Calculated properties

compound; symmetry; case; experimental value; theory; remark; result
CaAu₂; Imma; -; -; OFR2; -; density of electronic states g(E) within roughly 0.4 eV on either side of the Fermi level 0.326 states/eV per atom
PbN₃Br; Pnma; carbon substituting for nitrogen (site 3 of 3), 1 in 24; -; r²SCAN; -; substitution energy E_sub 2.3 eV
Bi2Se3; P21/m; (100) surface, 7.2 Å film; bulk Bi2Se3 (tetradymite, R-3m): band gap 0.27 eV (298 K); HSE06; -; calculated band gap 1.7 eV
Rh₃Ni₄; -; thin film exposing the (001) face, about 12 Å thick ({100} on the underlying cubic axes), with Co for the outermost Rh; -; PBEsol+SOC; -; "density of electronic states g(E) within roughly 0.2 eV on either side of the Fermi level 1.472 states/eV per atom; maximum site-projected spin moment 1.903 μB; largest magnitude of the atomic orbital moment μL 0.091 μB"
Ag₂VAsO₆; P1̄; titanium substituting for vanadium, 1 in 4; -; r²SCAN; -; substitution energy E_sub -0.4 eV
La₃Pt₄Zn₄; C2/m; neutral lanthanum vacancy (12-fold site), 33-atom cell; -; HSE06; -; density of electronic states g(E) within roughly 0.4 eV on either side of the Fermi level 0.404 states/eV per atom
NaMg₂AlS₄; I4̄2m; -; -; r2SCAN+rVV10; -; electron effective mass m* 0.29 m_e
SrCaNI; R3m; neutral strontium-on-calcium antisite, 28-atom cell, from the pure elements; -; MACE-MPA-0 (machine-learned potential); -; formation enthalpy 0.1 eV
MgY₂ZrO₆; P2₁/c; neutral oxygen vacancy (site 3 of 3), 40-atom cell, from the pure elements; -; r2SCAN+rVV10; -; formation enthalpy 7.3 eV
Ba₂NiF₆; P3̄m1; -; -; HSE06; -; volume per atom 15 Å3/atom
HfSSe; C2/m; free-standing 2D crystal, 3 layers; -; HSE06+D3(BJ); -; EA 5.0 eV
Li7TaO6; R3; Ir substituting for Ta, 1 in 4; -; WC; -; "net magnetic moment of the simulation cell (spin only) 2 μB; maximum site-projected spin moment 0.831 μB"
KNaLiRhH₆; F4̄3m; -; -; PET-OMAD-S (machine-learned potential); -; bulk modulus B 36 GPa
CoTeBr; Pmmn; -; -; r²SCAN; -; calculated band gap 0.0 eV
TiTe₄; P4/mcc; -; -; rev-vdW-DF2; -; heat of formation -0.4 eV/atom
Sc₂ZrZn; -; thin film exposing the (110) face, about 9 Å thick (on the ordered crystal's own axes), with Y for the outermost Sc; -; PBEsol; -; work function Φ 3.5 eV
Ra₂YOsO₆; Fm3̄m; cesium substituting for radium, 1 in 8; -; HSE06; not the ground state; "calculated largest gap near EF 1.348 eV; calculated energy of the lowest unoccupied state relative to the highest occupied state 0.000 eV; net magnetic moment of the simulation cell (spin only) 11 μB; maximum site-projected spin moment 2.001 μB"
MgAl₂O₄; Cmcm; sulfur substituting for oxygen (next to 4 Al), 6.25% S; -; r²SCAN; -; "calculated largest gap near EF 4.780 eV; calculated energy of the lowest unoccupied state relative to the highest occupied state 4.780 eV"
Cr2Rh3; I4/mmm; neutral Cr-on-Rh antisite (next to 4 Cr and 8 Rh), 25-atom cell; -; r²SCAN; doubtful: the cells may be in different spin or electronic states, so their differences needn't come from the stated change; density of electronic states g(E) within roughly 0.4 eV on either side of the Fermi level 1.007 states/eV per atom
SbAs5S3Se6; Cm; -; -; r2SCAN+D3(BJ); -; volume per atom 23 Å3/atom
SrZn₃Sb₃; R3̄; -; -; r²SCAN; doubtful; density of electronic states g(E) within roughly 0.4 eV on either side of the Fermi level 0.373 states/eV per atom
SrCaAuN; P2₁/m; -; -; r²SCAN; -; calculated energy of the lowest unoccupied state relative to the highest occupied state 0.000 eV
ordered InP₀.₆₂₅As₀.₃₇₅; Cm; iron substituting for indium (site 5 of 6), 1 in 16; -; r2SCAN+rVV10; -; substitution energy E_sub 1.4 eV
ordered K₀.₂Na₀.₈I; Immm; -; -; PBEsol; -; volume per atom 35 Å3/atom